crystal & space group & case & functional & remark & result \\
\hline
(2×2)-O_hcp/Ru(0001) at θ_O = 0.25 & - & Cl atom (in C2H6ClSi; bonded to Si, and to Ru of the surface) of reacted SiMe2Cl2 (split into C2H6ClSi (on O and Ru) and Cl (on Ru)), coverage 0.99 per nm² & RPBE ΔSCF on r²SCAN+rVV10 geometries & not checked against measurements; other products may be lower & core-level Cl 2p3/2 binding-energy shift (relative to Cl bonded to Si in gaseous SiMe2Cl2, after adding the adsorbate-free surface's work function) -1.16 eV \\
3C-SiC & - & Al substituting for C, charge +1, 2 unpaired electrons, no free-carrier scattering, 1e20 defects/cm³ & r²SCAN + T-matrix and Boltzmann transport & this method missed its lab check on dopants that give free carriers; the defect's scattering is probably a little low; leaves out scattering by the defect's spin or reorientation; may not be converged in the phonon mesh; rough, as its electronic state depends on the k-points & phonon thermal conductivity at room temperature with defect-induced force-constant changes but no mass difference 192 W/m-K \\
bilayer of a-ZrO$_{2}$ on top of a-Al$_{2}$O$_{3}$ & - & Zr atom (bonded to 6 O at 2.00 to 2.30 Å; 2.5 Å from the defect's centre; 5.0 Å into the amorphous ZrO2 from the interface) at an O vacancy (charge +2; 3.1 Å into the amorphous ZrO2 from the interface) in a stack & HSE06 ΔSCF & atoms' shifts narrowly missed their lab check; one small model of the interface; includes a wider rearrangement of the stack & Zr 3d binding energy shift with respect to the same atom without the defect 0.29 eV \\
amorphous SiO2 with 4.1 OH per nm² & - & reaction [C5H9O2]* + Ru(tmm)(CO)3 → [C5H9O2]Ru(tmm)(CO)2* + CO (Ru(tmm)(CO)3 = tricarbonyl(trimethylenemethane)ruthenium) at a full inhibitor layer of pivalic acid (bound by tBuCOOH + OH* → C5H9O2* + H2O; 2.8 per nm²), 1.45 nm² cell & rev-vdW-DF2//r²SCAN+rVV10 & not checked against measurements; one patch of a glass that a learned potential made; the slab has a lower form & reaction energy before product desorption, relative to the separated reactants 1.21 eV; net reaction energy with reactants and products at infinite separation 1.32 eV \\
Mg3FeAl9Si5 & P-62m & r2SCAN structure & LAK & - & ρ₀λ product along a (constant mean free path approximation) 30.5 ×10⁻¹⁶ Ω m²; product of bulk resistivity and electron mean free path for current along c, with constant mean free path 31.8 ×10⁻¹⁶ Ω m²; ρ$_{0λ}$ from the directionally averaged conductivity in the constant-mean-free-path approximation 30.9 ×10⁻¹⁶ Ω m² \\
first intermediate in the aqueous cleavage of the Si-O bond of Si(OH)3-OAl(OH)2(H2O) (a cluster model of a silicate of Al) by HF with H3O⁺ & - & 3 further explicit waters, etchant at 1 mol/L, its parts already together, associative path; at this point: adduct & B3LYP-D4/C-PCM & - & silicon–oxygen separation along the bond to the leaving group 1.632 Å; Si-F bond length (entering group) 1.846 Å; angle between the newly formed bond and the leaving-group bond 90 deg \\
(CH3)3SiN(CH3)2 adsorbed on bare Ir(111) & - & coverage 0.98 per nm², intact & r²SCAN+rVV10 & - & q$_{ads}$ (Bader, net) 0.18 e; work function shift upon adsorption -1.63 eV \\
reaction Ni(Me-amd)* + O* → Ni* + CH3NC(CH3)(O)NCH3* on Ni(111) & - & Me-amd: N,N'-dimethylacetamidinate & rev-vdW-DF2 & - & d$_{TS}$(Ni-N), breaking bond 3.73 Å; carbon-oxygen distance in the activated complex (bond being formed) 1.66 Å; magnitude of the TS imaginary frequency with the slab atoms held fixed 345 cm⁻¹; net adsorbate charge at the transition state from Bader analysis -1.20 e; zero-point energy contribution to the forward activation barrier -0.06 eV \\
rutile SnO$_{2}$ & No. 136 & Fe substituting for Sn, charge 0, spin 2, about D2h symmetry, nucleus: Fe with 6 O at 1.91 to 2.06 Å, part of the defect and with the most spin & hybrid DFT (HSE06) & transition-metal guests' couplings missed their lab check; the orbital term is left out, and may be large & ⁵⁷Fe hyperfine coupling constant A$_{1}$ (principal values A$_{1}$, A$_{2}$, A$_{3}$ in order of increasing magnitude) -11.9 MHz; intermediate-magnitude eigenvalue of the iron-57 hyperfine A-tensor -20.0 MHz; principal ⁵⁷Fe hyperfine coupling constant of largest magnitude -20.1 MHz; core-polarization contribution to the ⁵⁷Fe isotropic hyperfine coupling constant -32.7 MHz \\
complexation equilibrium [Pb(NO$_{3}$)(H$_{2}$O)$_{4}$]⁺ + NO$_{3}$⁻ ⇄ [Pb(NO$_{3}$)$_{2}$(H$_{2}$O)$_{2}$] + 2 H$_{2}$O in water & - & ligand, in any protonation state: nitrate & DLPNO-CCSD(T)/CBS//B3LYP-D4 plus ωB97M-V/SMD solvation with no outer waters & the same calculation in ωB97M-V/SMD missed its lab check; the method's mean absolute error on like measurements is 9.5 log units; a structure keeps a stray imaginary mode & log₁₀ K$_{bind}$ (25 °C) 6.3 \\
gas-phase MoBr(CO)3⁺ production via e⁻ + MoBr(CO)4 → MoBr(CO)3⁺ + CO + 2e⁻ & - & - & PBE0-D3(BJ)//ωB97X-D3(BJ) & not checked against measurements & thermodynamic threshold (T = 0 K) 9.54 eV \\
a-InGaZnO$_{4}$ (cooling rate 270 K/ps) & - & O atom (neighbours Zn at 1.93 Å (which has 4 O), Zn at 1.99 Å (5 O), Zn at 2.03 Å (6 O), In at 2.09 Å (5 O)), defect-free, quenched sample 7 & LAK ΔSCF on r²SCAN geometries & not checked against measurements; a learned potential made the glass & O 1s chemical shift in binding energy, referenced to the average of all O sites in the defect-free film -0.14 eV \\
CH$_{3}$NH$_{2}$* dissociation to CH$_{3}$NH* + H* on the Al$_{3}$Sc(111) surface exposing both Al and Sc & - & - & rev-vdW-DF2 & this method missed its lab check & forward activation barrier from the adsorbed reactant 1.17 eV; TS energy vs. gas-phase reactant 0.00 eV \\
amorphous In-Ga oxide (In:Ga = 2:1) & - & In atom (neighbours O at 2.11, 2.13, 2.17, 2.22 and 2.24 Å; nearest metal Ga at 3.10 Å; 4.09 Å from the defect) at an O vacancy (charge +1; the missing O was bonded to 2 In and 2 Ga; nearest metals In at 1.8 Å, Ga at 2.0 Å, In at 2.3 Å, Ga at 2.8 Å and Ga at 3.4 Å) & DFT (r2SCAN) & not checked against measurements; a learned potential made the glass; it may ionize in a larger cell; this method's Ga and In couplings were 30 to 70% too small in two measured radicals; the isotropic part lacks core polarization; this form is never the stable one in HSE06 & Fermi contact term for ¹¹⁵In 209 MHz; ¹¹⁵In A-tensor principal value (smallest by absolute value) 207 MHz; principal hyperfine parameter A$_{ii}$ of ¹¹⁵In (second largest in magnitude) 207 MHz; principal ¹¹⁵In hyperfine coupling constant of greatest magnitude 213 MHz \\
amorphous-phase Si$_{4}$O$_{5}$N$_{2}$ & - & reaction Si-N + HF → Si-F + H-N of one molecule with one Si-N bond, at one 1.62 Å bond picked for a low transition state, with the attacked Si bonded to 4 N, and the leaving N to 2 Si at an angle of 142° to the bond & PBE0-D3(BJ) on r²SCAN+rVV10 geometries & a learned potential made the glass & calculated E$_{g}$(Γ) before the molecule arrives 5.80 eV; calculated supercell band gap at Γ with the unreacted molecule nearby 6.18 eV \\
polar orthorhombic (Pca21) ZrO2 & - & (011) film at +1% biaxial strain, single domain, axis 1 the long one and 3 along the polarization as counted from fluorite & DFT (r2SCAN) & not checked against measurements & 33 component of the piezoelectric stress tensor e -1.59 C/m2; 31 component of the piezoelectric stress tensor e -2.55 C/m2; 32 component of the piezoelectric stress tensor e -2.11 C/m2; 15 component of the piezoelectric stress tensor e -0.44 C/m2; 24 component of the piezoelectric stress tensor e 0.69 C/m2 \\
In1 Li2 Pd1 & No. 216 & - & DFT-PBEsol & not checked against measurements & ρ₀λ product (constant mean free path approximation) 8.91 ×10⁻¹⁶ Ω m² \\
monocation [Pb(C$_{2}$H$_{4}$NO$_{2}$)(H$_{2}$O)$_{3}$]⁺ in water solution & - & roughly square pyramidal, singlet, ligand bound by 1 amine N and 1 carboxyl O; ligand, in any protonation state: glycinate & B3LYP-D4/C-PCM with 12 explicit outer waters & - & average Pb–O(carboxyl) bond length 2.437 Å; average Pb–N(amine) bond length 2.516 Å; average Pb–O distance to the coordinated water molecules 2.675 Å; number of hydrogen bonds accepted from the solute by outer-shell water molecules 5; number of H-bonds accepted from outer-shell waters 3 \\
bixbyite In$_{2}$O$_{3}$ & - & complex formed by a F interstitial and a H interstitial, charge +1, spin 1/2, about C1 symmetry, nucleus: In with 6 O at 2.10 to 2.22 Å, 2.22 Å from the atom with the most spin & hybrid DFT (HSE06) & the defect's images may have set the spin's place; the isotropic part lacks core polarization & A(¹¹⁵In) principal value (smallest in magnitude) -216 MHz; indium-115 hyperfine tensor eigenvalue with the second-largest absolute value -233 MHz; A(¹¹⁵In) principal value (largest in magnitude) -235 MHz \\
Ge(GeH$_{3}$)$_{2}$(OH)–SiH$_{3}$ in aqueous solution & - & before any attack on the bond shown by the dash & B3LYP-D4/C-PCM & - & germanium–silicon separation along the bond to the leaving group 2.396 Å \\
cleavage of one Al–I bond of Al(acac)I2* to yield Al(acac)I* and I* on the Al/Rh-terminated (110) surface of RhAl & - & acac: acetylacetonate & harmonic transition-state theory on rev-vdW-DF2 & this method missed its lab check on barriers; an adsorbate has partly split; the barrier may be too low, as DFT didn't follow the whole path & log10(k$_{f}$/s⁻¹) at 200 °C 10.9; log10(k$_{f}$/s⁻¹) at 300 °C 11.2; log10(k$_{f}$/s⁻¹) at 400 °C 11.4 \\
O vacancy near the amorphous HfO$_{2}$/amorphous InGaZnO$_{4}$ interface & - & 0.1 Å into the amorphous InGaZnO4 from interface 2, at a site bonded to 2 Hf + 1 In + 1 Zn & HISS & one site in one model; shallow levels aren't counted; a nearby site is lower; a lower state of another sort isn't counted; a lower structure may be missing & stable charge q between the valence and conduction band edges of a-InGaZnO$_{4}$ 2 e \\
Rh2 Si1 & No. 62 & 0.2 at.% excess Si & r²SCAN + dilute-defect thermodynamics & this method missed its lab check on diffusion in compounds & effective diffusion activation energy along [100] at 300 °C, Rh vacancy mechanism, sum of formation and migration energies 2.05 eV; effective diffusion activation energy along [100] at 300 °C, Si vacancy mechanism, sum of formation and migration energies 5.88 eV; apparent a-axis diffusion activation energy at 300 °C, Si antisite–vacancy complex mechanism, formation plus migration 1.57 eV; total effective diffusion barrier (formation + migration) for Rh_i along [100] at 300 °C 5.61 eV; total effective diffusion barrier (formation + migration) for Si_i along [100] at 300 °C 2.88 eV \\
bcc tungsten with its (100) face coated by a thin layer of melt-quenched SiC & - & layer of 44 atoms per nm², mean of 2 samples, 161 Å² surface cell & PBEsol + Boltzmann transport & the same calculation in r2SCAN missed its lab check; a learned potential made the layer; the bare face reconstructs in this cell & non-specularity 1 − p of electron scattering (0 if specular) 0.559; (ρ$_{film}$ − ρ$_{0}$)·t/2 for a thick film with two identical surfaces 9.67 μΩ cm nm \\